Simulation summary

fluorinated monoclinic HfO2(-111), with 18.3 F per nm², reaction Hf(hfac)4* → Hf vacancy + Hf(hfac)4(g) at a top Hf atom (originally bonded to 6 F; already out on the surface, 6.3 Å from its lattice site), in a rebuilt form of the surface, 1.31 nm² cell by HSE06-D3(BJ)//r2SCAN+rVV10 (remark: not checked against measurements; crowded by its periodic images; the surface has many rebuilt forms, and lower ones may exist; the surface is metastable, as it has a lower form) -> desorption energy of the volatile etch product 2.19 eV
NiCl₂ (101̄4) with one NiCl₂ unit added, reaction NiH* + Cl* → NiHCl(g) at the added Ni atom (originally bonded to 4 Cl), simulation cell with a 1.44 nm² cross-section parallel to the surface by rev-vdW-DF2//r2SCAN+rVV10 (remark: not checked against measurements; another spin state is close in energy) -> desorption energy of the volatile etch product 2.33 eV